First-principles data

r2SCAN run on amorphous InGaO_x (In/Ga = 3/1), O atom (bonded to 3 In and 1 Ga; 3.12 Å from the defect) at an O vacancy holding two H (charge +2; as one H on metal and a hydroxyl; the missing O was bonded to 2 In and 2 Ga; nearest metals Ga at 1.8 Å, In at 2.4 Å, Ga at 2.4 Å, In at 2.4 Å and Ga at 3.4 Å) (remark: such values missed their lab check; a learned potential made the glass) finished: oxygen-17 quadrupolar coupling C_Q = 2.79 MHz, electric field gradient asymmetry parameter = 0.67